First-principles data

Formula & Space group & System & Method & Result \\
\hline
ordered Sn$_{0.5}$Ge$_{0.5}$ & #186 & - & DFT-PBE & B$_0$ 47 GPa \\
CdZnMo$_2$O$_8$ & #3 & +0.8% biaxial strain in the (100) plane & PBE0@PBE & calculated minimum direct band gap 4.732 eV \\